Simulation summary

Task: estimate the PBEsol result for Sr2CaMgCl8 [Cmmm].
Answer: formation energy per atom -2.33 eV atom⁻¹